First-principles data

otherwise H-covered Si(001)-2×1 with rebonded SB steps, reaction SiH2(g) → SiH2* (addition to dangling bonds; the Si atom bridges the two sites) at two neighbouring rebonded atoms at a step's foot (bare Si and bare Si), 4.73 nm² cell by r2SCAN+rVV10 (remark: this method missed its lab check on barriers; no saddle was found) → activation barrier relative to the start of the reaction pathway 0.00 eV
amorphous SiO2 with 4.1 OH per nm², etch step (*O)3SiF + PF5(g) → (*O)2SiF2 + *OPF4 (PF5 breaking the Si-O back bond), at the Si that starts bonded to F at 1.56, O at 1.61, O at 1.62 and O at 1.63 Å, whose 1.61 Å bond breaks, 1.45 nm² cell by r2SCAN+rVV10 (remark: this method missed its lab check on barriers; one patch of a glass that a learned potential made; one site of one small amorphous model; the surface is metastable, as it has a lower form) → activation energy from the adsorbed state 1.21 eV, transition state energy ETS referenced to the free reactants 0.51 eV, reverse barrier height 0.74 eV, overall activation energy (maximum energy increase from any state to any subsequent state) 1.21 eV